{"compound": "isolated slab with 2 metal-atom layers built from bulk ferroelectric Pca21 HfO2 in the (001) orientation", "system": "polarization along c, per 26 Å² cell: 2 H2O on each side, 1 H⁺ removed from the positive side and added to the negative side", "method": "HSE06 on r2SCAN+rVV10 geometries", "remark": "this method missed its lab check; sensitive to the arrangement of H; the k-mesh can miss a band edge", "ionisation potential from the bulk valence band maximum at the positively polarised face [eV]": 6.77, "ionisation energy I from bulk Ev at the surface with negative bound charge [eV]": 6.89}
{"compound": "wurtzite Al0.75Sc0.25N with 8.33% Be on the cation sublattice and 8.33% O on the anion sublattice", "system": "fully relaxed, single Al32Sc12Be4N44O4 SQS, single domain", "method": "r2SCAN+rVV10", "clamped-ion piezoelectric constant e33 [C m⁻²]": -0.50, "piezoelectric tensor component e33, internal-displacement contribution [C m⁻²]": 2.86, "clamped-ion elastic stiffness C33 [GPa]": 385}